Calculated properties

crystal & system & functional & remark & most positive thermodynamically stable charge state [e] \\
\hline
4H-SiC & vanadium substitutional on C, at the 2a Wyckoff position with 4 Si nearest neighbours, average distance 1.89 Å & DD-RSH-CAM & this method missed its lab check & 3 \\